Simulation summary

When GaPd6Sn2 (P-62m, hexagonal) is calculated with r²SCAN, the perceptual lightness L* is 80, the CIE 1976 a* coordinate is -5, the b* coordinate in CIELAB colour space is 2 and the C*_ab is 6.
We ran r²SCAN on HfGa2 (Cmmm) and found that its unscreened Drude plasma frequency ħω_p is 4.43 eV, its minimum principal-axis bare plasma energy ħω_p,min is 3.69 eV, its ħω of the lowest plasmon is 15.66 eV, its solar absorptance of an opaque sample is 42 %, its luminous transmittance T_lum for a 10 nm thin film is 17 % and its width of the hyperbolic region is 0.00 eV.
When Mn2MoP (Cmcm, orthorhombic) is calculated with r²SCAN, the net spin moment is 0.00 Bohr magnetons per atom.
When LiLuNiSn (F-43m, cubic) is calculated with r2SCAN shifted to the HSE06 gap, the long-wavelength refractive index is 4.54, the ε_inf is 20.6, the refractive index at a wavelength of 589 nm is 4.72, the threshold energy for direct absorption of 1 per micrometer is 1.09 eV, the calculated absorption onset energy minus bandgap is 0.54 eV and the threshold energy for direct absorption of 10 per micrometer is 1.14 eV.
When Y8C3OS3 (R-3m) is calculated with r²SCAN, the elastic constant C11 is 207 GPa, the elastic constant C12 is 57.2 GPa, the elastic constant C13 is 59.9 GPa, the elastic constant C33 is 182 GPa, the elastic constant C44 is 82.3 GPa and the elastic constant C14 is -17.5 GPa.
We ran r2SCAN + spin-orbit coupling on cesium tellurium iodide (Fm-3m, cubic) and found that its hole-band spin splitting is 0.00 meV, its valence-band spin-splitting coefficient α is 0.00 eV Å, its conduction-band spin splitting Δ_c is 0.00 meV and its spin-splitting coefficient α for conduction electrons is 0.00 eV Å.
We ran r2SCAN+rVV10 on BaP2Sc2 (I4/mmm, tetragonal) and found that its first-neighbor distance r(Sc–P) is 2.64 Å and its first-neighbor distance r(Ba–P) is 3.57 Å.
We ran r²SCAN on MgTi4SnC2 (P-6m2) and found that its imaginary dielectric function ε_2 (interband only) at 3 eV is 14 and its imaginary dielectric function ε_2 (interband only) at 5 eV is 10.
When Ac3O8PuRb3 (R-3m, rhombohedral) is calculated with r²SCAN, the hole effective density of states (Nv) at 300 K is 1.9e+20 cm^-3, the spacing between the uppermost valence band and the next one of like spin is 0.02 eV and the energy separation between the spin-up and spin-down valence-band maxima is 1.59 eV.
When CaHAsO4·H2O (Pbcn, orthorhombic) is calculated with r2SCAN+rVV10, the in-plane electron effective mass is 0.52 m₀, the electron effective mass m_n* (density of states) is 0.51 m₀, the effective density of states in the conduction band at 300 K is 9.2e+18 cm^-3, the ΔE to next CB is 0.49 eV, the hole effective mass m_p* is 16 m₀ and the hole eff. mass (in-plane) is 13 m₀.
When C11H21NO4 (P2_1, monoclinic) is calculated with r2SCAN+rVV10, the electron effective mass m_n* (density of states) is 1.6 m₀, the effective density of states in the conduction band at 300 K is 5e+19 cm^-3, the ΔE to next CB is 0.06 eV, the hole effective mass m_p* is 21 m₀, the hole DOS mass m_dh is 18 m₀ and the hole effective density of states (Nv) at 300 K is 2e+21 cm^-3.
We ran r²SCAN on Zr4PdPt (Cmmm) and found that its mean Bader atomic volume of zirconium is 17.1 Å³, its mean Bader atomic volume of palladium is 22.6 Å³ and its mean Bader atomic volume of platinum is 26.1 Å³.
We ran r²SCAN on B3MoV (Cmcm, orthorhombic) and found that its magnitude of C_Q(Mo) is 1.73 MHz and its highest NQR transition frequency for Mo is 0.515 MHz.
When RbTl4I5 (Immm) is calculated with r2SCAN+rVV10, the EFG tensor eigenvalue V_zz for Rb is -1.19 ×10²¹ V/m², the asymmetry parameter of the electric field gradient at Rb is 0.89, the magnitude of C_Q(Rb) is 3.83 MHz and the highest NQR transition frequency for Rb is 2.15 MHz.
When Al3In2La3Rh (P-62m, hexagonal) is calculated with r²SCAN, the perceptual lightness L* is 77, the CIE 1976 a* coordinate is -1, the b* coordinate in CIELAB colour space is 1 and the C*_ab is 2.
We ran r²SCAN on Fe2CoPt3 (Cmmm) and found that its density of states at the Fermi level with spin-orbit coupling is 0.65 per eV per atom and its E_coh with spin-orbit coupling is 5.15 eV/atom.